Calculated properties

Task: estimate the LAK on r²SCAN geometries result for a Ga atom (neighbours O at 1.81, 1.89 and 1.89 Å; H at 1.83 Å; nearest metal Ga at 2.54 Å; 1.55 Å from the defect) at an O vacancy holding one H (charge 0; as H on metal; the missing O was bonded to 3 Ga; nearest metals Ga at 1.6 Å, Ga at 2.0 Å, Ga at 2.1 Å, Zn at 3.2 Å and Zn at 3.3 Å) in amorphous Ga-Zn oxide (Ga:Zn = 1:1) (remark: a learned potential made the glass; it may ionize in a larger cell; this form is never the stable one in HSE06).
Answer: l = 0 component of the spin population in the atom's PAW augmentation sphere 0.042 electrons, p-orbital spin population in the atom's PAW sphere 0.050 electrons and net spin of d character in the atom's projector augmented-wave sphere 0.019 electrons